DFT results

monoclinic LaLuTi₂O₇ (space group No. 4) / r2SCAN+U / crystallographic density D_x: 6.53 g/cm3 / ΔE vs. competing phases: 40 meV atom⁻¹
(111) cubic K₂Ba₂Mg₇Ga₄F₂₄ surface (space group No. 227) / r2SCAN meta-GGA (remark: may be polar) / surface formation energy: 0.6 J/m²
tetragonal Al₂GeTe (space group No. 122), temperature: 300 / Boltzmann equation in PET-MAD, on a structure that the potential relaxed and DFT didn't / fractional contribution of the wave-like channel to κ_ph at room temperature from the BTE using a machine-learning potential (MLP): 0.60 % / fraction of the scattering of heat-carrying phonons arising from four-phonon (4ph) processes at room temperature in a Boltzmann transport calculation with a machine learning interatomic potential (MLIP): 9.2 % / phonon mean free path at 50% cumulative lattice thermal conductivity at room temperature (BTE, machine-learning potential): 390.2 nm / phonon thermal conductivity along a at room temperature from the BTE with MLIP force constants: 26.81 W m-1 K-1 / κ_L along b at room temperature (BTE, MLIP): 26.81 W m-1 K-1 / κ_ph ∥ c (300 K, BTE, ML potential): 24.81 W m-1 K-1
orthorhombic GeSiO₄ (space group No. 65), temperature: 300, grain: 20, mass of: Si, mass: 72.6 / Boltzmann equation in r2SCAN, with Si's mass set to 72.6 / direction-averaged κ_L (20 nm grains, 300 K, r²SCAN phonon BTE, one element's mass changed): 14.34 W m-1 K-1
AlRhO3 (space group P63/mmc) / r2SCAN, quasi-harmonic to first order / r2SCAN Grüneisen parameter γ at room temperature: 1.18 / constant-volume thermal pressure coefficient at room temperature from the r2SCAN functional: 3.28 MPa/K / axial thermal expansivity along a at room temperature from r²SCAN: 2.5 ×10⁻⁶ K⁻¹ / r2SCAN lattice thermal expansion coefficient (1/b)(db/dT) at room temperature: 2.5 ×10⁻⁶ K⁻¹ / α_c (300 K, r²SCAN): 8.9 ×10⁻⁶ K⁻¹
monoclinic phosphorus pentoxide (P₂O₅) (space group No. 15) / DFT (PBEsol) / ΔH_f: -2.0 eV atom⁻¹; vs measured: P4O10 (hexagonal, R3c): formation enthalpy = -2984 kJ/mol, or -2.2091 eV/atom (298 K)
Mg4CdSe5 (space group P3m1) / r2SCAN+rVV10 / crystallographic density D_x: 3.78 g/cm3 / ΔE vs. competing phases: 17 meV atom⁻¹ / cohesion energy: 3.52 eV atom⁻¹
BaSr3Sb4Se8F4 (space group P1) / DD-r2SCANH with spin-orbit coupling / calculated E_g: 1.6 eV
monoclinic La₂BeGeO₆ (space group No. 5), temperature: 300 / r2SCAN meta-GGA / lattice contribution to the thermal conductivity at room temperature, maximized over direction (Boltzmann equation, r2SCAN functional): 15.92 W m-1 K-1 / r2SCAN-BTE orientationally averaged lattice thermal conductivity at room temperature in the isotopically pure limit: 12.20 W m-1 K-1 / four-phonon scattering rate of heat-carrying phonons normalized to their total rate at room temperature (Boltzmann equation, r2SCAN functional): 3.7 % / mean free path above which phonons carry half of the heat at room temperature (Boltzmann transport, r²SCAN): 23.8 nm / κ_L along a at room temperature (BTE, r2SCAN): 5.00 W m-1 K-1 / b-axis lattice thermal conductivity at room temperature from the Boltzmann transport equation with r2SCAN: 15.39 W m-1 K-1
(211) tetragonal Fe₃Rh surface (space group No. 139) / r2SCAN meta-GGA / surface formation energy: 2.6 J/m²
ScZr2B2N2 (space group R-3m) / optB86b-vdW / ΔH_f: -1.6 eV atom⁻¹
hexagonal tungsten disulfide (WS₂) (space group No. 190) / r2SCAN meta-GGA / calculated Kane energy at the minimum direct band gap: 0.00 eV
hexagonal barium stannate (BaSnO₃) (space group No. 194) / HSE06 hybrid DFT / ΔH_f: -2.2 eV atom⁻¹
rhombohedral YInS₂ (space group No. 166) / r2SCAN meta-GGA / magnetic moment per atom: 0.0 Bohr magnetons per atom
monoclinic KBa₃Sn₅SbO₁₆ (space group No. 11) / r2SCAN meta-GGA / magnetic moment per atom: 0.0 Bohr magnetons per atom
H8SiBC4N (space group P-1) / HSE06 hybrid DFT / calculated E_g: 2.1 eV
monoclinic Ba₂SiSb₄ (space group No. 8) / r2SCAN meta-GGA / shear modulus G: 18 GPa / Young's modulus E: 47 GPa
monoclinic CuAsTeSe (space group No. 14) / r2SCAN meta-GGA / mean atomic volume: 27 Å³/atom
orthorhombic Y₄C₂F (space group No. 74) / r2SCAN meta-GGA / line resistivity at 8 nm linewidth and 300 K (square cross-section, r2SCAN with any spin-orbit coupling correction): 59.3 μΩ cm / τ_Drude (300 K, r2SCAN, SOC-corrected where applicable): 11.9 fs / Ziman resistivity ρ_e-ph at T = 77 K (r²SCAN plus SOC correction, if any): 6.03 μΩ cm / plasma energy ħω_p (r2SCAN): 2.86 eV / (1/ρ)(dρ/dT) of the phonon-limited resistivity at room temperature in r2SCAN with any SOC correction: 0.401 % per K / resistivity anisotropy ρ_max/ρ_min (r2SCAN, with any spin-orbit correction): 1.67
tetragonal BaPd₂O₄ (space group No. 88) / r2SCAN meta-GGA / shear modulus G: 25 GPa / Young's modulus E: 70 GPa
orthorhombic K₃NiO₄ (space group No. 42) / r2SCAN+U / magnetic moment per atom: 0.6 Bohr magnetons per atom
orthorhombic IrVO₄ (space group No. 74), temperature: 300, grain: 50 / Boltzmann equation in PET-MAD, on a structure that the potential relaxed and DFT didn't / average phonon thermal conductivity at room temperature from Boltzmann transport with an ML potential: 7.51 W m-1 K-1 / orientation-averaged phonon thermal conductivity at room temperature excluding phonon-isotope scattering (BTE with MLIP force constants): 7.53 W m-1 K-1 / mean relative phonon linewidth at room temperature (BTE, machine-learning potential): 1.34 % / fractional contribution of the wave-like channel to κ_ph at room temperature from the BTE using a machine-learning potential (MLP): 3.88 % / fraction of the scattering of heat-carrying phonons arising from four-phonon (4ph) processes at room temperature in a Boltzmann transport calculation with a machine learning interatomic potential (MLIP): 5.7 % / phonon mean free path at 50% cumulative lattice thermal conductivity at room temperature (BTE, machine-learning potential): 71.3 nm
trigonal TlCu₂SbS₄ (space group No. 152) / HSE06 hybrid DFT / ΔH_f: -0.3 eV atom⁻¹
hexagonal ScMo₃B₈ (space group No. 191) / r2SCAN meta-GGA / bulk modulus B: 284 GPa
rhombohedral VW₆O₁₂ (space group No. 148) / HSE06 hybrid DFT / calculated E_g (with SOC): 1.24 eV
trigonal ZnHfN₂ (space group No. 156) / DD-RSH-CAM with spin-orbit coupling / calculated difference between the lowest direct and fundamental band gaps (E_dir − E_g) in DD-RSH-CAM: 0.27 eV
tetragonal indium monoxide (InO) (space group No. 139), temperature: 900, bands: hse06, carriers: electrons, doping: 19 / AMSET without the carriers' screening of phonons (r2SCAN's bands fitted to HSE06's, with spin-orbit coupling) / AMSET-calculated electron mobility μ_e at 900 K: 51 cm² V⁻¹ s⁻¹ / AMSET electron mobility along the second-best axis at 900 K: 33 cm² V⁻¹ s⁻¹ / fraction of electron scattering due to polar phonons in the pure crystal at 900 K: 97 % / 1/τ_POP (electrons, pure crystal, 900 K): 167.9 per ps / electron mobility at n = 10¹⁹ cm⁻³ and 900 K (AMSET): 42 cm² V⁻¹ s⁻¹ / electrical conductivity σ calculated with AMSET for 10¹⁹ cm⁻³ electron doping at 900 K: 67 S/cm
MnVO4 (space group C2/m) / r2SCAN+U / mean atomic volume: 12 Å³/atom
rhombohedral bismuth telluride, temperature: 600, bands: hse06, carriers: holes, doping: 19 / r2SCAN's bands fitted to HSE06's (with spin-orbit coupling) / E_g used (HSE06+SOC): 0.10 eV
orthorhombic Cs₂TeSe₂ (space group No. 36) / a fit to the RPA's screening (on r2SCAN's bands) / range-separation parameter: 1.12 Å⁻¹
hexagonal BaHfSe₃ (space group No. 194) / r2SCAN+rVV10 / ΔH_f: -1.9 eV atom⁻¹
CeHf7O16 (space group P1) / HSE06 hybrid DFT / magnetic moment per atom: 0.0 Bohr magnetons per atom